CuMo2F8 [P2/m] by r2SCAN+U → formation energy -2.5 eV per atom
Mo4TaC [No. 129] by r²SCAN → formation energy -0.2 eV per atom
BaGa4C5 [Cmcm] by r2SCAN+rVV10 → formation energy 0.0 eV per atom
Cu2Ga2TaSe5 [P1] by r2SCAN+rVV10 → formation energy -0.6 eV per atom
Fe3Nb5 [No. 123] by r²SCAN → formation energy 0.1 eV per atom
AgCsF6 [No. 148] by r2SCANh → formation energy -1.5 eV per atom
ordered GaSb0.5P0.5 [No. 122] by r²SCAN → formation energy -0.3 eV per atom
Ni2La2Se5 [No. 14] by r2SCAN+rVV10 → formation energy -1.4 eV per atom